lanthanum gold antimonide (La2Au3Sb) (Pmm2) was studied in DFT (r2SCAN), where its average QTAIM charge of La equals 1.68 e, its average QTAIM charge of Au equals -0.92 e and its average QTAIM charge of Sb equals -0.60 e. Within r²SCAN+U, Rb2NaFeOF5 (I4mm) is found to have an average QTAIM charge of Rb of 0.90 e, an average QTAIM charge of Na of 0.91 e, an average QTAIM charge of Fe of 2.08 e, an average QTAIM charge of O of -0.87 e and an average QTAIM charge of F of -0.78 e. Within r²SCAN+rVV10, C4H12AlLi (P2_1/c) is found to have an average QTAIM charge of Li of 0.90 e, an average QTAIM charge of Al of 2.38 e, an average QTAIM charge of C of -0.76 e and an average QTAIM charge of H of -0.02 e. Within r²SCAN+U, barium cerium oxide (Ba2Ce2O5) (C2/m) is found to have an average QTAIM charge of Ba of 1.50 e, an average QTAIM charge of Ce of 2.05 e and an average QTAIM charge of O of -1.42 e. Within DFT (r2SCAN), potassium europium fluoride (K3EuF7) (Cm) is found to have an average QTAIM charge of K of 0.90 e, an average QTAIM charge of Eu of 2.46 e and an average QTAIM charge of F of -0.74 e. Within r²SCAN+rVV10, yttrium scandium antimonide (Y3Sc2Sb3) (P6_3/mcm) is found to have an average QTAIM charge of Y of 1.34 e, an average QTAIM charge of Sc of 1.25 e and an average QTAIM charge of Sb of -2.08 e. Within r²SCAN+U, ordered MnHf0.5Ti0.5O3 (R3) is found to have an average QTAIM charge of Mn of 1.53 e, an average QTAIM charge of Hf of 2.69 e, an average QTAIM charge of Ti of 2.40 e and an average QTAIM charge of O of -1.36 e. Within DFT (r2SCAN), niobium silicide (NbSi) (P2_12_12_1) is found to have an average QTAIM charge of Nb of 0.84 e and an average QTAIM charge of Si of -0.84 e. C16H19I3N2 (C2/m) was studied in r²SCAN+rVV10, where its average QTAIM charge of C equals 0.14 e, its average QTAIM charge of H equals 0.06 e, its average QTAIM charge of N equals -1.29 e and its average QTAIM charge of I equals -0.25 e. GaOF (P4_12_12) was studied in DFT (r2SCAN), where its average QTAIM charge of Ga equals 2.07 e, its average QTAIM charge of O equals -1.29 e and its average QTAIM charge of F equals -0.78 e. Within DFT (r2SCAN), Rh7B3 (P63mc) is found to have an average QTAIM charge of Rh of -0.07 e and an average QTAIM charge of B of 0.17 e. Sc4FeIn3 (P4/mmm) was studied in DFT (r2SCAN), where its average QTAIM charge of Sc equals 1.32 e, its average QTAIM charge of Fe equals -1.55 e and its average QTAIM charge of In equals -1.25 e. the Ca-Mg-Au compound CaMg3Au2 (Pmc2_1) was studied in DFT (r2SCAN), where its average QTAIM charge of Ca equals 1.37 e, its average QTAIM charge of Mg equals 1.44 e and its average QTAIM charge of Au equals -2.85 e. Within DFT (r2SCAN), rutile-type TaO2 is found to have an average QTAIM charge of Ta of 2.59 e and an average QTAIM charge of O of -1.29 e. Y2CuSn2 (C2/m) was studied in DFT (r2SCAN), where its average QTAIM charge of Y equals 1.56 e, its average QTAIM charge of Cu equals -0.63 e and its average QTAIM charge of Sn equals -1.24 e. barium aluminum tin fluoride (Ba2AlSn2F11) (P3_2) was studied in DFT (r2SCAN), where its average QTAIM charge of Ba equals 1.76 e, its average QTAIM charge of Al equals 2.63 e, its average QTAIM charge of Sn equals 1.58 e and its average QTAIM charge of F equals -0.85 e.